Simulation summary

rVV10 run on TaPtS3Se [P3m1] finished: density of states within about 0.2 eV of the Fermi level = 0.383 states/eV per atom, shear modulus (Hill average) = 28.19 GPa, Young's modulus (Hill average) = 70.57 GPa, elastic constant C11 = 151.9 GPa, elastic constant C12 = 42.65 GPa, elastic constant C13 = 21.70 GPa